Simulation summary

Pt2Ge (P31m, trigonal), Au_Pt (11-fold site), 1/18 substitution; OFR2 (remark: doubtful: it includes the strain energy of another functional's geometry); substitution energy E_sub 0.40 eV
Hf2STe3 (Pm, monoclinic), Sb_Te (site 2 of 3), 1/12 substitution; PET-OMat-S (machine-learned potential) (remark: doubtful: it includes the strain energy of another functional's geometry); substitution energy E_sub 1.43 eV